Mn$_{5}$Pd (space group P$\bar{3}$m1), on the lattice of Co5Pd
functional: DFT-r2SCAN
remark: doubtful
average DOS within approximately ±0.4 eV of the Fermi level: 1.294 states/eV per atom

BaSrNiWO6 (space group F-43m)
functional: DFT-PBEsol
average volume per atom: 12.5 A^3/atom

Cu2MgSi2O6 (space group R-3)
functional: MACE-MPA-0 (machine-learned potential)
frequency of the lowest Γ-point optical mode (negative values denote imaginary frequencies): 83.90 1/cm

CdCl$_{2}$ (cadmium(II) chloride) (space group R$\bar{3}$m), +4.5% shear strain between [1-100] and [0001]
functional: optB88-vdW
remark: without LO-TO splitting
top zone-centre optical mode: 226 1/cm

Ge3Si3N8 (space group C2), +2% biaxial strain in the (010) plane
functional: HSE06@PBE
calculated minimum direct energy gap: 4.073 eV

SbVAs2Cl2 (space group #187)
functional: PBE+D3(BJ)
remark: doubtful
average DOS within approximately ±0.2 eV of the Fermi level: 0.322 states/eV per atom
DOS spin polarization near E$_{F}$: 21.93 %

WMoTe4, sheet
functional: DFT-r2SCAN
density of states at the Fermi level: 0.119 states/eV per atom

Y$_{2}$MoN$_{2}$O$_{2}$ (space group P$\bar{6}$m2)
functional: DFT-PBEsol
average volume per atom: 13.3 A^3/atom

GeSnO3 (space group Amm2)
functional: DFT-PBE
direction-averaged hole mass m$_{h}$ (harmonic mean): 1.775 m₀

TiSi$_{2}$O$_{6}$ (space group C2)
functional: PBE0
calculated minimum direct energy gap: 6.734 eV

InAgO (space group P$\bar{4}$2m)
functional: HSE03
calculated band gap E$_{g}$: 0.00 eV

BaAg$_{2}$Pb (space group R$\bar{3}$m)
functional: PET-OMat-S (machine-learned potential)
formation energy: -0.22 eV per atom